Task: estimate the r2SCAN+rVV10 result for Hf(NMe2)4 adsorbed on Ru(0001), with a quarter layer of O in hcp hollows (2×2) (0.99 intact molecules per nm²).
Answer: net QTAIM charge of the adsorbate 0.32 e and ΔWF on adsorption -1.36 eV